Computed values

LaS in contact with BAs(001) / r²SCAN with HSE06 band edges (remark: this method failed its lab check) / n-type Schottky barrier 1.50 eV / p-type Schottky barrier 0.26 eV
t-HfO2(100) grown on TiO2(110) (P42/mnm) / r²SCAN+rVV10 with HSE06 band edges / valence band step from the substrate to the film -0.46 eV / conduction band step from the substrate to the film 2.47 eV
cubic ZnSe(100) grown on cubic GaAs(100), coincidence cell 2 / r²SCAN+rVV10 with dielectric-dependent hybrid r²SCAN band edges / valence band step from the substrate to the film -0.76 eV; vs experimental value: the interface of GaAs with ZnSe: valence band offset 0.96 eV (in size, ZnSe deposited on GaAs at 300 C)
InSe on WSi2N4 / r²SCAN+rVV10 / interlayer binding energy per unit area 15.62 meV/Å² / interlayer separation 3.387 angstrom / interface dipole Δ 0.133 eV
cubic YZn(110) contact to cubic ZnSe2(110) / r²SCAN+rVV10 with HSE06 band edges (remark: this method failed a lab check: a barrier's change between two metals on one substrate) / n-type Schottky barrier 0.30 eV / p-type Schottky barrier 1.35 eV
C49-TiSi2 on AlAs(110) / r²SCAN / interfacial energy 1.42 J/m²
ZrNi in contact with N-terminated diamond(110) / r²SCAN / interfacial energy 4.71 J/m²
rhombohedral As(0001) deposited on orthorhombic Si2N2O(010) / r²SCAN+rVV10 / minimum interfacial distance 1.91 angstrom / interface dipole Δ -1.11 eV